Computed values

Calculations on an O atom (bonded to 2 In and 2 Ga; 3.41 Å from the defect) at an O vacancy (charge 0; the missing O was bonded to 3 In and 1 Zn; nearest metals In at 1.5 Å, In at 2.0 Å, In at 2.4 Å, Zn at 2.5 Å and Zn at 3.1 Å) in amorphous InGaZnO4 with r2SCAN (remark: not checked against measurements; a learned potential made the glass; with the core hole its sign may differ) yield an O 1s binding energy shift in the initial-state approximation, relative to the O mean in the pristine film of 0.28 eV and an initial-state oxygen 1s core-electron binding energy minus that of the same atom without the defect of 0.16 eV.